cyclo[CH(Si)CHCHCHCH](ads) on Si-terminated MoSi2(10-11) (hexagonal phase); optB88-vdW//rev-vdW-DF2 (remark: the same calculation in rev-vdW-DF2 missed its lab check); E_f [SiH4(g)/CH4(g)/H2(g) reference]: 4.30 eV
wurtzite GaN containing 8.33 at.% lutetium relative to total cations, (0001) monodomain film, in-plane biaxial strain +2%, a single quasi-random Ga44Lu4N48 configuration; r²SCAN+rVV10; piezoelectric tensor component e33 at fixed internal coordinates: -0.77 C/m2; piezoelectric tensor component e33, internal-displacement contribution: 2.16 C/m2; clamped-ion elastic constant C33: 404 GPa
I atom elimination from SiI3 upon gas-phase electron capture to leave the SiI2⁻ anion; ωB97M-V//ωB97X-D3(BJ) (remark: not checked against measurements); thermodynamic threshold (T = 0 K): -0.33 eV
In-Ga-O in the amorphous phase (In:Ga at. ratio 1:5), Ga atom (neighbours O at 1.84, 1.86, 1.88 and 1.97 Å; nearest metal Ga at 2.74 Å; 4.12 Å from the defect) at an O vacancy (charge +1; the missing O was bonded to 1 In and 2 Ga; nearest metals Ga at 1.8 Å, In at 2.0 Å, Ga at 2.5 Å, Ga at 3.4 Å and Ga at 3.5 Å); HSE06 on r²SCAN geometries (remark: not checked against measurements; a learned potential made the glass; this method's Ga and In couplings were 30 to 70% too small in two measured radicals; the isotropic part lacks core polarization); ⁶⁹Ga isotropic hyperfine coupling constant: 139 MHz; smallest-magnitude ⁶⁹Ga A-tensor principal value: 136 MHz; principal value of A(⁶⁹Ga) with the second-largest magnitude: 136 MHz; ⁶⁹Ga HFC tensor principal value of greatest magnitude: 147 MHz
clean (110) facet of W, reaction HfCl4 → HfCl3* + Cl* at a full inhibitor layer of methanethiol (bound by MeSH → CH3S* + ½ H2; 8.1 per nm²), 1.48 nm² periodic slab, gas held at 10 Pa; transition-state theory on rev-vdW-DF2//r²SCAN+rVV10 (remark: not checked against measurements; a product has no bond to the surface, and might desorb; other bonds change too; the inhibitors move aside, over an unknown barrier; with estimated vibrations); log10 of the rate constant of the reverse reaction in s⁻¹ at 250 °C: 11.7
gas-phase dissociation AlMe2(NEt2)⁺ → AlMe(NEt2) + CH3⁺; ωB97M-V//ωB97X-D3(BJ) (remark: not checked against measurements); ΔE of dissociation at 0 K: 6.02 eV
amorphous 10:1:1 indium-gallium-zinc oxide, O atom (bonded to 4 In at 2.09 to 2.46 Å), pristine structure from quench run 1; HSE06 on r²SCAN geometries (remark: such values missed their lab check; a learned potential made the glass; the sign means little, as η is near 1); NQCC C_Q for ¹⁷O: -2.39 MHz
clean (0001) facet of Ru, reaction Ru(tmm)(CO)3 → C7H5O3Ru* + H* (by C-H scission; Ru(tmm)(CO)3 = tricarbonyl(trimethylenemethane)ruthenium) at a full inhibitor layer of ethanol (bound by EtOH → C2H5O* + ½ H2; 5.7 per nm²), lateral cell area: 1.57 nm²; rev-vdW-DF2//r²SCAN+rVV10 (remark: not checked against measurements; an unconfirmed saddle; the inhibitors move aside, over an unknown barrier); apparent activation energy relative to the separated reactants: 0.96 eV; ΔE‡ (from the adsorbed state): 1.33 eV; shift of the transition-state energy by the inhibitor, inhibited less uninhibited surface, each at its best site: 4.00 eV
Ga-Zn-O in the amorphous phase (Ga:Zn at. ratio 1:2), O atom (bonded to 2 Ga and 1 Zn; to 1 Ga and 2 Zn without the defect; 2.28 Å from the defect) at an O vacancy (charge +2; the missing O was bonded to 2 Ga and 2 Zn; nearest metals Ga at 2.1 Å, Zn at 2.4 Å, Zn at 2.8 Å, Ga at 3.0 Å and Zn at 3.4 Å); DFT-r2SCAN (remark: not checked against measurements; a learned potential made the glass; includes a lasting rearrangement of the glass; without the cell's charged background, about 0.2 eV higher per unit of positive charge; with the core hole its sign may differ); initial-state O 1s core-level binding energy shift relative to the O average in the defect-free film: 0.36 eV; initial-state ΔBE(O 1s) vs. the same atom without the defect: 0.46 eV
layered hexagonal AlN alloyed with La (16.7% of the cation sublattice), flat layers imposed, epitaxial constraint: wurtzite-phase (0001), biaxial strain +3%, single quasirandom configuration, Al40La8N48; r²SCAN+rVV10 (remark: the same calculation in HSE06 missed its lab check); theoretical VBM–CBM gap (counting any defect levels): 2.49 eV
HfCp(NMe2)3 adsorbed on bare Ge(100), with buckled dimers (p(2×2)), molecular adsorbate, areal density 0.78 nm⁻²; r²SCAN+rVV10 (remark: this method missed its lab check; partly dissociated, with a bond stretched by over 18%); energy of adsorption, negative when adsorption is favorable: -1.95 eV
solid Rh(C6H10O)(C5H5) (C6H10O has SMILES C=CCOCC=C), molecular crystal, SG P21/c, 4 f.u./primitive cell, hypothetical packing modeled on the Co analog; r²SCAN+rVV10//rev-vdW-DF2 (remark: the same calculation in rev-vdW-DF2 missed its lab check on differences between like compounds); static sublimation energy without vibrational contributions: 109.1 kJ/mol; heat of sublimation at 298 K (approximated as static energy − 2RT): 104.2 kJ/mol
Li4RhH5 (space group I4/mmm), cell and coordinates from the r²SCAN meta-GGA; HSE06 + Boltzmann transport with a constant mean free path (remark: the same calculation in r2SCAN missed its lab check); apparent carrier concentration from the magnitude of the mean Hall coefficient at 295 K: 2.90 ×10²² cm⁻³; μH/λ at 295 K (mean free path λ in nm): 1.10 cm2/V·s
3C-SiC, Ti_i center, +4 charge state, 1 × 10²⁰ defects per cm³, excluding phonon scattering by free carriers; PBEsol (partly with r²SCAN force constants) + T-matrix and Boltzmann transport (remark: the same calculation in r2SCAN missed its lab check on dopants that give free carriers; the defect's scattering is probably a little low; from a small supercell, whose images affect the defect strongly); average inverse phonon lifetime due to defects at 2 THz: 0.39 ns⁻¹; average inverse phonon lifetime due to defects at 3 THz: 2.4 ns⁻¹; average inverse phonon lifetime due to defects at 4 THz: 9.5 ns⁻¹; average inverse phonon lifetime due to defects at 6 THz: 81 ns⁻¹; average inverse phonon lifetime due to defects at 8 THz: 240 ns⁻¹; average inverse phonon lifetime due to defects at 12 THz: 220 ns⁻¹
the gas-phase dissociative ionization e⁻ + Hf(SiMe3)Cl3 → Hf(SiMe3)Cl2⁺ (rearranged) + Cl + 2 e⁻; PBE0-D3(BJ)//ωB97X-D3(BJ) (remark: not checked against measurements); thermodynamic threshold (T = 0 K): 11.55 eV
amorphous 2:3:1 indium-gallium-zinc oxide, In atom (bonded to 5 O and 1 H; to 6 O without the defect; 2.08 Å from the defect) at an O vacancy holding one H (charge -1; as H on metal; the missing O was bonded to 2 In, 1 Ga and 1 Zn; nearest metals In at 1.5 Å, In at 1.8 Å, In at 2.6 Å, In at 2.8 Å and Ga at 3.4 Å); LAK on r²SCAN geometries (remark: such values missed their lab check, which had only other elements; a learned potential made the glass; metals trap two of the electrons, and in HSE06 such forms are almost never as stable as charge +1); nuclear quadrupole interaction constant C_Q(¹¹⁵In): 210 MHz
the gas-phase dissociative ionization e⁻ + AuF → Au + F⁺ + 2 e⁻; PBE0-D3(BJ)//ωB97X-D3(BJ) (remark: not checked against measurements); thermodynamic threshold (T = 0 K): 20.32 eV
the reaction NH2NH* → NHNH* + H* on Mo(110); optB88-vdW//rev-vdW-DF2 (remark: not checked against measurements); ΔEr (each adsorbed species calculated separately): -0.76 eV
amorphous 1:2:1 indium-gallium-zinc oxide, Ga atom (bonded to 5 O; 3.61 Å from the defect) at an O vacancy holding one H (charge +1; as H on metal; the missing O was bonded to 1 Ga and 3 Zn; nearest metals Zn at 1.7 Å, Zn at 1.9 Å, Zn at 2.1 Å, Ga at 2.7 Å and In at 3.5 Å); DFT-r2SCAN (remark: not checked against measurements; a learned potential made the glass; without the cell's charged background, about 0.2 eV higher per unit of positive charge; with the core hole its sign may differ); initial-state Ga 1s core-level binding energy shift relative to the Ga average in the defect-free film: -0.24 eV; initial-state ΔBE(Ga 1s) vs. the same atom without the defect: 0.04 eV
gaseous ZnEt(SH), name: ethyl(sulfanyl)zinc; ωB97M-V without VV10//ωB97X-D3(BJ); permanent dipole moment (PDM): 1.92 D
the aqueous cleavage of the Si-Si bond of SiH2(OH)-SiH2CH3 (a cluster model of carbon-doped silicon) by HF2⁻, 3 further explicit waters, etchant at 1 mol/L, associative path; LC-ωPBE-D3(BJ)/SMD//B3LYP-D4 (remark: this method missed its lab check; the change with temperature is unreliable); log10 of the per-bond transition state theory rate in s⁻¹ at 80 °C in 1 M etchant: -5.0
formation of the CO⁺/RuBr2(CO)⁻ ion pair in electron collisions with free RuBr2(CO)2 molecules; r²SCAN-D4//ωB97X-D3(BJ) (remark: not checked against measurements); thermodynamic threshold (T = 0 K): 12.66 eV
Ru(EtCp)2 adsorbed on a free monolayer of MoS2, molecular adsorbate, areal density 0.72 nm⁻²; ωB97M-V//r²SCAN+rVV10 (remark: not checked against measurements); energy of adsorption, negative when adsorption is favorable: -0.87 eV
clean Si(111)-2×2 with adatoms, reaction BCl3(g) → BCl2* + Cl* (dissociative adsorption; BCl2 goes to the Si rest atom and Cl to the Si adatom) at an adatom and the nearest rest atom (bare Si and bare Si), periodic cell with a 1.54 nm² cross section; r²SCAN+rVV10 (remark: so low a frequency is only rough); TS imaginary frequency (lower bound): 121 cm⁻¹
the gas-phase oxidative addition CoCp(CO) + HI → CoHCpI(CO); collision-limit rate theory on ωB97M-V//ωB97X-D3(BJ) (remark: this method missed its lab check on rates; no saddle was found, and the real rate may be far lower; needs a change of spin, so may be far slower; may be far slower at low pressure); log10 of the upper limit to the high-pressure rate constant (cm³ molecule⁻¹ s⁻¹) for the singlet pathway at 100 °C: -9.6; log10 of the upper limit to the high-pressure rate constant (cm³ molecule⁻¹ s⁻¹) for the singlet pathway at 200 °C: -9.5; log10 of the upper limit to the high-pressure rate constant (cm³ molecule⁻¹ s⁻¹) for the singlet pathway at 300 °C: -9.5; log10 of the upper limit to the high-pressure rate constant (cm³ molecule⁻¹ s⁻¹) for the singlet pathway at 400 °C: -9.5
rhombohedral BaTiO3 (space group R3m), As_O center, atoms exchanged with reservoirs of the pure elements; DFT-HSE06 (remark: an unsure finite-size correction; not checked against measurements); E_f(q = +5, EF = E_VBM): -3.33 eV
polar o-HfO2 with 3.12% of the cations replaced by Be and 1.56% of the O sites left vacant as compensation, (111)-oriented film, ε = +2% (biaxial), one Hf31BeO63 special quasirandom structure, monodomain, x1 along the long cell axis, x3 along P referenced to fluorite; DFT (LDA) (remark: not checked against measurements); effective thin-film piezoelectric coefficient d33,f (substrate-clamped, along the surface normal): 0.29 pm/V
SiH4* dissociation to SiH3* + H* on Cl/Rh(111) with 4.0 Cl atoms/nm², simulation cell of 1.01 nm² in the surface plane; harmonic transition-state theory on r²SCAN+rVV10//rev-vdW-DF2 (remark: the same calculation in rev-vdW-DF2 missed its lab check on clean surfaces' barriers; an adsorbed state may be short-lived; no saddle was found on the path; the slab's lower magnetic state isn't used; further bonds break past the saddle); log10 of the reverse rate coefficient in s⁻¹ per surface site at 300 °C, for unit coverages of the reacting species: -5.1
bare TiN(100), reaction Hf(NMe2)4 → C8H23HfN4* + H* (by C-H scission, with the H going to the surface's N; Hf(NMe2)4 = tetrakis(dimethylamido)hafnium), 1.16 nm² cell; r²SCAN+rVV10; final-state (FS) bond length of the new H–N bond: 1.04 Å
AlAs (space group F-43m), in tension along [100], other stresses relaxed; DFT-r2SCAN; relative change in volume ΔV/V0 under 15% tensile strain: 6.9 %; relative change in volume ΔV/V0 under 17.5% tensile strain: 8.4 %; relative change in volume ΔV/V0 under 20% tensile strain: 10.1 %; relative change in volume ΔV/V0 under 22.5% tensile strain: 11.9 %; relative change in volume ΔV/V0 under 25% tensile strain: 13.8 %; relative change in volume ΔV/V0 under 27.5% tensile strain: 15.8 %
O vacancy in a stack of orthorhombic Hf0.5Zr0.5O2 between W(001) electrodes, interface #2, 1.9 Å from the electrode's outermost atomic layer, first shell of 1 W and 2 Zr, 7.5×10¹³/cm²; DFT-PBEsol (remark: one site in one model; not checked against measurements); E_form (EF = electrode Fermi level, μ referenced to molecular O2): 5.31 eV; O scavenging energy, site to electrode interstitial (negative if favorable): 4.72 eV; interface segregation energy of O from this site, nearer interface (negative if favourable): 0.47 eV
regular Si-O bond near the interface of SiO2 on the polar faces of GaN, 1.3 Å into the amorphous SiO2 from interface 1, the Ga face, (0001), of GaN against SiO2, total charge 0, reaction: Si-O + H2O → Si-OH + H-O; r²SCAN+rVV10 + transition-state theory with a kT/h prefactor (remark: one path at one site in one model; an end point may not be fully relaxed; more than one step, with one saddle converged; not checked against measurements); base-10 logarithm of the zero-point-corrected forward rate in s⁻¹ at 125 °C: -15.9; base-10 logarithm of the zero-point-corrected forward rate in s⁻¹ at 400 °C: -3.9